Calculated properties

crystal; case; method; remark; result
amorphous multicomponent oxide with In, Ga and Zn cations in a mole ratio of 4:2:3; "O atom (bonded to 1 In, 1 Ga and 1 Zn; 2.93 Å from the defect) at an O vacancy with one H 2.7 Å away (charge -1; as H on metal; the missing O was bonded to 1 In, 1 Ga and 1 Zn; the metals nearest to the vacant site are Zn at 1.8 Å, In at 1.8 Å, In at 2.8 Å, In at 2.9 Å and Ga at 3.1 Å)"; r²SCAN; "not checked against measurements; a learned potential made the glass; metals trap two of the electrons, and in HSE06 such forms are almost never as stable as charge +1; without the cell's charged background, about 0.2 eV higher per unit of positive charge; with the core hole its sign may differ"; "O 1s binding energy shift in the initial-state approximation, relative to the O mean in the pristine film 0.04 eV; initial-state O 1s core-level binding energy shift relative to the same atom in the defect-free structure 0.17 eV"
amorphous multicomponent oxide with In, Ga and Zn cations in a mole ratio of 3:2:1; "O atom (bonded to 2 In, 1 Ga and 1 Zn; 2.87 Å from the defect) at an O vacancy holding one H (charge +1; as H on metal; the missing O was bonded to 2 In, 1 Ga and 1 Zn; nearest metals In at 2.0 Å, In at 2.1 Å, Ga at 2.7 Å, Zn at 2.9 Å and Zn at 3.0 Å)"; r²SCAN; "not checked against measurements; a learned potential made the glass; without the cell's charged background, about 0.2 eV higher per unit of positive charge; with the core hole its sign may differ"; "O 1s binding energy shift in the initial-state approximation, relative to the O mean in the pristine film 0.22 eV; initial-state O 1s core-level binding energy shift relative to the same atom in the defect-free structure 0.20 eV"
amorphous Ga-Zn oxide (Ga:Zn = 5:1); "O atom (bonded to 3 Ga; 3.44 Å from the defect) at an O vacancy (charge +2; the missing O was bonded to 2 Ga and 1 Zn; nearest metals Ga at 1.8 Å, Zn at 2.4 Å, Ga at 2.5 Å, Ga at 3.2 Å and Ga at 3.5 Å)"; r²SCAN; "not checked against measurements; a learned potential made the glass; without the cell's charged background, about 0.2 eV higher per unit of positive charge; with the core hole its sign may differ"; "O 1s binding energy shift in the initial-state approximation, relative to the O mean in the pristine film 0.28 eV; initial-state O 1s core-level binding energy shift relative to the same atom in the defect-free structure -0.02 eV"
amorphous In-Ga mixed oxide with a molar In-to-Ga ratio of 1:5; "O atom (bonded to 3 Ga; 2.66 Å from the defect) at an O vacancy with two H 4.0 and 5.8 Å away (charge +2; as one H on metal and a hydroxyl; the missing O was bonded to 3 Ga; the metals nearest to the vacant site are Ga at 2.1 Å, Ga at 2.2 Å, Ga at 2.6 Å, Ga at 2.8 Å and Ga at 3.0 Å)"; r²SCAN; "not checked against measurements; a learned potential made the glass; includes a lasting rearrangement of the glass; without the cell's charged background, about 0.2 eV higher per unit of positive charge; with the core hole its sign may differ"; "O 1s binding energy shift in the initial-state approximation, relative to the O mean in the pristine film 0.26 eV; initial-state O 1s core-level binding energy shift relative to the same atom in the defect-free structure 0.32 eV"
amorphous Ga2O3; "O atom (bonded to 3 Ga; 2.42 Å from the defect) at an O vacancy (charge +2; the missing O was bonded to 4 Ga; nearest metals Ga at 2.0 Å, Ga at 2.1 Å, Ga at 2.5 Å, Ga at 2.7 Å and Ga at 3.1 Å)"; r²SCAN; "not checked against measurements; a learned potential made the glass; without the cell's charged background, about 0.2 eV higher per unit of positive charge; with the core hole its sign may differ"; "O 1s binding energy shift in the initial-state approximation, relative to the O mean in the pristine film 0.35 eV; initial-state O 1s core-level binding energy shift relative to the same atom in the defect-free structure 0.47 eV"
amorphous Ga-Zn mixed oxide with a molar Ga-to-Zn ratio of 1:1; "O atom (bonded to 2 Ga and 1 Zn; 3.04 Å from the defect) at interstitial H (charge +1; as a hydroxyl; nearest metals Ga at 2.3 Å, Zn at 2.4 Å, Zn at 2.5 Å, Ga at 2.7 Å and Ga at 2.8 Å)"; r²SCAN; "not checked against measurements; a learned potential made the glass; without the cell's charged background, about 0.2 eV higher per unit of positive charge; with the core hole its sign may differ"; "O 1s binding energy shift in the initial-state approximation, relative to the O mean in the pristine film -0.08 eV; initial-state O 1s core-level binding energy shift relative to the same atom in the defect-free structure 0.07 eV"
amorphous multicomponent oxide with In, Ga and Zn cations in a mole ratio of 2:1:3; "O atom (bonded to 2 In, 1 Ga and 1 Zn; 2.85 Å from the defect) at an O vacancy with two H 3.6 and 3.9 Å away (charge +2; as one H on metal and a hydroxyl; the missing O was bonded to 1 In and 3 Zn; the metals nearest to the vacant site are Zn at 1.7 Å, Zn at 2.2 Å, Zn at 2.2 Å, In at 2.5 Å and Zn at 3.0 Å)"; r²SCAN; "not checked against measurements; a learned potential made the glass; without the cell's charged background, about 0.2 eV higher per unit of positive charge; with the core hole its sign may differ"; "O 1s binding energy shift in the initial-state approximation, relative to the O mean in the pristine film 0.69 eV; initial-state O 1s core-level binding energy shift relative to the same atom in the defect-free structure -0.09 eV"
amorphous In-Ga mixed oxide with a molar In-to-Ga ratio of 2:1; "O atom (bonded to 3 In; 4.00 Å from the defect) at interstitial H (charge -1; as a hydroxyl; nearest metals In at 2.4 Å, In at 2.5 Å, In at 2.5 Å, In at 2.9 Å and Ga at 3.2 Å)"; r²SCAN; "not checked against measurements; a learned potential made the glass; it may ionize in a larger cell; metals trap two of the electrons, and in HSE06 such forms are almost never as stable as charge +1; includes a lasting rearrangement of the glass; without the cell's charged background, about 0.2 eV higher per unit of positive charge; with the core hole its sign may differ"; "O 1s binding energy shift in the initial-state approximation, relative to the O mean in the pristine film -0.36 eV; initial-state O 1s core-level binding energy shift relative to the same atom in the defect-free structure 0.34 eV"
amorphous multicomponent oxide with In, Ga and Zn cations in a mole ratio of 1:1:2; "O atom (bonded to 2 Ga and 2 Zn; 3.60 Å from the defect) at an O vacancy holding one H (charge +1; as H on metal; the missing O was bonded to 1 In and 2 Zn; nearest metals Zn at 1.9 Å, Zn at 1.9 Å, In at 2.8 Å, Ga at 3.2 Å and Ga at 3.4 Å)"; r²SCAN; "not checked against measurements; a learned potential made the glass; without the cell's charged background, about 0.2 eV higher per unit of positive charge; with the core hole its sign may differ"; "O 1s binding energy shift in the initial-state approximation, relative to the O mean in the pristine film 0.30 eV; initial-state O 1s core-level binding energy shift relative to the same atom in the defect-free structure -0.13 eV"
amorphous In-Zn oxide (In:Zn = 5:1); "O atom (bonded to 1 In and 3 Zn; 3.31 Å from the defect) at an O vacancy with one H 3.4 Å away (charge -1; as H on metal; the missing O was bonded to 3 In and 1 Zn; the metals nearest to the vacant site are In at 1.7 Å, In at 2.0 Å, In at 2.4 Å, In at 2.5 Å and Zn at 3.7 Å)"; r²SCAN; "not checked against measurements; a learned potential made the glass; the structure isn't a minimum in HSE06; it may ionize in a larger cell; metals trap two of the electrons, and in HSE06 such forms are almost never as stable as charge +1; without the cell's charged background, about 0.2 eV higher per unit of positive charge; with the core hole its sign may differ"; "O 1s binding energy shift in the initial-state approximation, relative to the O mean in the pristine film 0.17 eV; initial-state O 1s core-level binding energy shift relative to the same atom in the defect-free structure 0.15 eV"
amorphous Ga-Zn mixed oxide with a molar Ga-to-Zn ratio of 2:1; "O atom (bonded to 1 Ga and 2 Zn; to 2 Ga and 2 Zn without the defect; 3.27 Å from the defect) at an O vacancy (charge 0; the missing O was bonded to 3 Ga; nearest metals Ga at 1.3 Å, Ga at 1.8 Å, Ga at 2.9 Å, Zn at 3.4 Å and Ga at 3.5 Å)"; r²SCAN; "not checked against measurements; a learned potential made the glass; includes a lasting rearrangement of the glass; with the core hole its sign may differ"; "O 1s binding energy shift in the initial-state approximation, relative to the O mean in the pristine film -0.48 eV; initial-state O 1s core-level binding energy shift relative to the same atom in the defect-free structure -0.33 eV"
amorphous In-Ga-Zn oxide (In:Ga:Zn = 1:4:1); "O atom (bonded to 1 In and 2 Ga; 3.40 Å from the defect) at an O vacancy holding one H (charge +1; as H on metal; the missing O was bonded to 2 Ga and 1 Zn; nearest metals Zn at 1.6 Å, Ga at 1.7 Å, Ga at 3.1 Å, Ga at 3.1 Å and Ga at 3.3 Å)"; r²SCAN; "not checked against measurements; a learned potential made the glass; without the cell's charged background, about 0.2 eV higher per unit of positive charge; with the core hole its sign may differ"; "O 1s binding energy shift in the initial-state approximation, relative to the O mean in the pristine film -0.10 eV; initial-state O 1s core-level binding energy shift relative to the same atom in the defect-free structure -0.71 eV"
amorphous In-Ga mixed oxide with a molar In-to-Ga ratio of 3:1; "O atom (bonded to 2 In and 1 Ga; 2.95 Å from the defect) at an O vacancy (charge 0; the missing O was bonded to 3 In; nearest metals In at 1.6 Å, In at 1.8 Å, In at 2.3 Å, Ga at 3.6 Å and In at 3.8 Å)"; r²SCAN; "not checked against measurements; a learned potential made the glass; with the core hole its sign may differ"; "O 1s binding energy shift in the initial-state approximation, relative to the O mean in the pristine film -0.11 eV; initial-state O 1s core-level binding energy shift relative to the same atom in the defect-free structure 0.03 eV"
amorphous In2O3; "O atom (bonded to 4 In; 3.40 Å from the defect) at an O vacancy (charge +2; the missing O was bonded to 4 In; nearest metals In at 2.5 Å, In at 2.5 Å, In at 2.5 Å, In at 2.7 Å and In at 3.5 Å)"; r²SCAN; "not checked against measurements; a learned potential made the glass; without the cell's charged background, about 0.2 eV higher per unit of positive charge; with the core hole its sign may differ"; "O 1s binding energy shift in the initial-state approximation, relative to the O mean in the pristine film 0.24 eV; initial-state O 1s core-level binding energy shift relative to the same atom in the defect-free structure 0.10 eV"
amorphous In-Zn mixed oxide with a molar In-to-Zn ratio of 1:3; O vacancy (charge 0); r²SCAN; "not checked against measurements; a learned potential made the glass; with the core hole its sign may differ; most sites may ionize in a larger cell; some sites aren't minima in HSE06; some sites include a lasting rearrangement of the glass"; "ΔBE(O 1s) (initial state, with defect minus without for the same atoms, mean over O at r ≤ 4 Å from the defect, 27-site average) 0.03 eV; O 1s core-level shift ΔE_B in the initial-state approximation, averaged over all O within 4 Å of the defect and referenced to those atoms without the defect (lowest value among 27 sites) -0.13 eV; initial-state O 1s binding energy shift (averaged over O atoms within 4 Å of the defect, relative to the same atoms in the defect-free structure, maximum of 27 sites) 0.15 eV; site-to-site 1σ variation in the initial-state O 1s CLS for 27 sites, each an average over O within 4 Å of the defect, relative to the same atoms without the defect 0.06 eV"
amorphous multicomponent oxide with In, Ga and Zn cations in a mole ratio of 3:1:1; "O atom (bonded to 3 In; 3.65 Å from the defect) at an O vacancy (charge +2; the missing O was bonded to 2 In, 1 Ga and 1 Zn; nearest metals Zn at 2.3 Å, In at 2.5 Å, In at 2.7 Å, Ga at 2.9 Å and In at 3.1 Å)"; r²SCAN; "not checked against measurements; a learned potential made the glass; without the cell's charged background, about 0.2 eV higher per unit of positive charge; with the core hole its sign may differ"; "O 1s binding energy shift in the initial-state approximation, relative to the O mean in the pristine film -0.17 eV; initial-state O 1s core-level binding energy shift relative to the same atom in the defect-free structure -0.04 eV"
amorphous multicomponent oxide with In, Ga and Zn cations in a mole ratio of 5:1:3; "O atom (bonded to 1 Ga and 2 Zn; 2.87 Å from the defect) at an O vacancy holding two H (charge 0; as two H on metals; the missing O was bonded to 2 In, 1 Ga and 1 Zn; nearest metals Zn at 2.1 Å, Ga at 2.1 Å, In at 2.2 Å, In at 2.3 Å and In at 3.4 Å)"; r²SCAN; "not checked against measurements; a learned potential made the glass; with the core hole its sign may differ"; "O 1s binding energy shift in the initial-state approximation, relative to the O mean in the pristine film -0.36 eV; initial-state O 1s core-level binding energy shift relative to the same atom in the defect-free structure 0.10 eV"
amorphous InGaZnO4 cooled from the melt at 270 K/ps; "O atom (bonded to 2 In and 2 Zn; 3.71 Å from the defect) at an O vacancy with one H 3.0 Å away (charge -1; as H on metal; the missing O was bonded to 1 In, 1 Ga and 1 Zn; the metals nearest to the vacant site are Zn at 1.6 Å, In at 2.0 Å, Ga at 2.5 Å, Zn at 3.1 Å and Zn at 3.5 Å)"; r²SCAN; "not checked against measurements; a learned potential made the glass; it may ionize in a larger cell; metals trap two of the electrons, and in HSE06 such forms are almost never as stable as charge +1; includes a lasting rearrangement of the glass; without the cell's charged background, about 0.2 eV higher per unit of positive charge; with the core hole its sign may differ"; "O 1s binding energy shift in the initial-state approximation, relative to the O mean in the pristine film 0.51 eV; initial-state O 1s core-level binding energy shift relative to the same atom in the defect-free structure 0.00 eV"
amorphous In-Ga oxide (In:Ga = 1:2); "O atom (bonded to 2 In and 2 Ga; 3.03 Å from the defect) at interstitial H (charge -1; as H on metal; nearest metals Ga at 1.6 Å, In at 2.1 Å, Ga at 2.8 Å, Ga at 2.8 Å and Ga at 2.8 Å)"; r²SCAN; "not checked against measurements; a learned potential made the glass; usually not the lowest form at this charge; without the cell's charged background, about 0.2 eV higher per unit of positive charge; with the core hole its sign may differ"; "O 1s binding energy shift in the initial-state approximation, relative to the O mean in the pristine film -0.45 eV; initial-state O 1s core-level binding energy shift relative to the same atom in the defect-free structure 0.11 eV"
amorphous In-Zn mixed oxide with a molar In-to-Zn ratio of 1:1; "O atom (bonded to 4 In; 3.73 Å from the defect) at an O vacancy (charge +2; the missing O was bonded to 2 In and 2 Zn; nearest metals Zn at 2.1 Å, In at 2.3 Å, Zn at 2.5 Å, In at 3.0 Å and In at 3.6 Å)"; r²SCAN; "not checked against measurements; a learned potential made the glass; includes a lasting rearrangement of the glass; without the cell's charged background, about 0.2 eV higher per unit of positive charge; with the core hole its sign may differ"; "O 1s binding energy shift in the initial-state approximation, relative to the O mean in the pristine film 0.34 eV; initial-state O 1s core-level binding energy shift relative to the same atom in the defect-free structure -0.16 eV"
amorphous Ga-Zn mixed oxide with a molar Ga-to-Zn ratio of 1:2; "O atom (bonded to 1 Ga and 2 Zn; 2.82 Å from the defect) at an O vacancy (charge 0; the missing O was bonded to 1 Ga and 3 Zn; nearest metals Zn at 1.5 Å, Ga at 1.7 Å, Zn at 2.2 Å, Zn at 2.2 Å and Zn at 3.3 Å)"; r²SCAN; "not checked against measurements; a learned potential made the glass; with the core hole its sign may differ"; "O 1s binding energy shift in the initial-state approximation, relative to the O mean in the pristine film -0.41 eV; initial-state O 1s core-level binding energy shift relative to the same atom in the defect-free structure -0.10 eV"
amorphous Ga-Zn oxide (Ga:Zn = 1:5); "O atom (bonded to 1 Ga and 2 Zn; 3.36 Å from the defect) at an O vacancy holding one H (charge -1; as H on metal; the missing O was bonded to 4 Zn; nearest metals Zn at 1.6 Å, Zn at 1.8 Å, Zn at 1.8 Å, Zn at 2.5 Å and Zn at 3.4 Å)"; r²SCAN; "not checked against measurements; a learned potential made the glass; metals trap two of the electrons, and in HSE06 such forms are almost never as stable as charge +1; without the cell's charged background, about 0.2 eV higher per unit of positive charge; with the core hole its sign may differ"; "O 1s binding energy shift in the initial-state approximation, relative to the O mean in the pristine film -0.37 eV; initial-state O 1s core-level binding energy shift relative to the same atom in the defect-free structure -0.28 eV"
amorphous In-Zn mixed oxide with a molar In-to-Zn ratio of 1:2; "O atom (bonded to 4 Zn; 3.95 Å from the defect) at interstitial H (charge -1; as a hydroxyl; nearest metals Zn at 2.5 Å, Zn at 2.5 Å, In at 2.7 Å, In at 2.9 Å and Zn at 3.0 Å)"; r²SCAN; "not checked against measurements; a learned potential made the glass; it may ionize in a larger cell; metals trap two of the electrons, and in HSE06 such forms are almost never as stable as charge +1; includes a lasting rearrangement of the glass; without the cell's charged background, about 0.2 eV higher per unit of positive charge; with the core hole its sign may differ"; "O 1s binding energy shift in the initial-state approximation, relative to the O mean in the pristine film 0.53 eV; initial-state O 1s core-level binding energy shift relative to the same atom in the defect-free structure 0.32 eV"
amorphous multicomponent oxide with In, Ga and Zn cations in a mole ratio of 4:1:1; "O atom (bonded to 1 In, 1 Ga and 2 Zn; 2.89 Å from the defect) at an O vacancy with one H 3.2 Å away (charge -1; as H on metal; the missing O was bonded to 2 In, 1 Ga and 1 Zn; the metals nearest to the vacant site are Ga at 1.5 Å, In at 1.9 Å, In at 2.1 Å, Ga at 3.7 Å and In at 3.8 Å)"; r²SCAN; "not checked against measurements; a learned potential made the glass; it may ionize in a larger cell; metals trap two of the electrons, and in HSE06 such forms are almost never as stable as charge +1; includes a lasting rearrangement of the glass; without the cell's charged background, about 0.2 eV higher per unit of positive charge; with the core hole its sign may differ"; "O 1s binding energy shift in the initial-state approximation, relative to the O mean in the pristine film 0.07 eV; initial-state O 1s core-level binding energy shift relative to the same atom in the defect-free structure -0.20 eV"